DFT results

amorphous SiO₂ with 4.1 OH per 100 Å² of surface, reaction O-H* + MoOF4 → O-MoOF3* + HF, 1.45 nm² cell
functional: r2SCAN+rVV10
remark: one patch of a glass that a learned potential made; the slab has a lower form
d_TS(H–F) of the bond formed in the reaction: 1.41 angstrom
d_TS(Mo–O) of the bond formed in the reaction: 2.06 angstrom
O–H separation at the saddle point for the bond that breaks: 1.03 angstrom
Mo–F separation at the saddle point for the bond that breaks: 2.05 angstrom
lower bound on ν_imag of the transition state: 375 cm⁻¹
ZPE contribution to the energy of the transition state measured from the separated reactants: -0.08 eV